Simulation summary

Within r2SCAN+rVV10 shifted to the HSE06 gap, C2H8N8O6 [P-1] is found to have a refractive index at long wavelengths of 1.87, an electronic permittivity of 3.50, a refractive index at 589 nm of 2.02, a birefringence at long wavelengths of 0.628, a birefringence at 589 nm of 0.919 and an onset of direct absorption at 1 per μm of 2.64 eV.
Within HSE, weberite-type Ag2NiCrF7 [Imma] is found to have a sizes of the largest moments within atomic spheres (Cr) of 2.41 μB and a sizes of the largest moments within atomic spheres (Ni) of 1.76 μB.
Within r²SCAN, MnRu5Ga6 [Immm] is found to have a states at the Fermi level per eV per atom of its element (Mn 3d) of 0.28, a states at the Fermi level per eV per atom of its element (Ru 4d) of 0.41, a states at the Fermi level per eV per atom of its element (Ga 4s) of 0.009 and a states at the Fermi level per eV per atom of its element (Ga 4p) of 0.10.
W2MnB2 [Immm] was studied in r²SCAN, where its interband ε2 (3 eV) equals 16 and its interband ε2 (5 eV) equals 13.
Within r²SCAN, BaNi5P2 [Immm] is found to have an absorption of a small sphere in water (400 to 700 nm) of 21 μm²/μm³ and an absorption of a small sphere in water (700 to 1350 nm) of 7.1 μm²/μm³.
Within r²SCAN, VMoRhIr [Pmmm] is found to have a mean Bader charge (V) of 1.14 e, a mean Bader charge (Mo) of 0.67 e, a mean Bader charge (Rh) of -0.69 e and a mean Bader charge (Ir) of -1.12 e.
B4C (boron carbide) [Cm] was studied in r2SCAN shifted to the HSE06 gap, where its onset of direct absorption at 1 per μm equals 4.49 eV, its computed onset above band gap equals 0.69 eV, its onset of direct absorption at 10 per μm equals 4.88 eV, its direct absorption at 589 nm equals 0.00 per μm and its efficiency of an ideal solar cell 0.5 μm thick by direct absorption equals 0.0 %.
PtCrSnO6 [P42nm] was studied in r²SCAN, where its net moment equals 0.22 μB per atom.